With r2SCAN meta-GGA, we obtain for 4H-SiC (P63mc) with P on 2.78% of the Si sites (1.3×10²¹ cm⁻³) (periodic array of neutral dopants, site beside 4 C (quasi-cubic), at the undoped r2SCAN lattice, site symmetry 3m, no spin-orbit coupling) (remark: the same calculation in HSE06 missed its lab check; another form is close in energy, and other methods may prefer it; the Fermi level is uncertain) a Fermi energy EF above the valence-band maximum (VBM) of 2.948 eV. Calculations on 3C-SiC (F-43m) containing 3.0×10²¹ cm⁻³ of substitutional Te_C (6.25% of the C sublattice) (periodic array of neutral dopants, at the undoped r2SCAN lattice, no spin-orbit coupling) with r2SCAN meta-GGA (remark: the same calculation in HSE06 missed its lab check; the Fermi level is uncertain) yield a Fermi energy EF above the valence-band maximum (VBM) of 2.160 eV. With LAK on r²SCAN geometries, we obtain for Te-doped Si (Fd-3m, 9.2×10²⁰ cm⁻³, 1.85 at.% substitutional Te) (periodic array of neutral dopants, at the undoped r2SCAN lattice, no spin-orbit coupling) (remark: the same calculation in HSE06 missed its lab check) a Fermi energy EF above the valence-band maximum (VBM) of 1.389 eV. With TASK on r²SCAN geometries, we obtain for InAs (F-43m) with Si on 3.7% of the In sites (6.6×10²⁰ cm⁻³) (periodic array of neutral dopants, at the undoped r2SCAN+rVV10 lattice, no spin-orbit coupling) (remark: the same calculation in HSE06 missed its lab check; the Fermi level is uncertain; the sampled k-points may miss some valleys) a Fermi energy EF above the valence-band maximum (VBM) of 1.832 eV and an increase in the optical gap ΔEg,opt of 1.296 eV.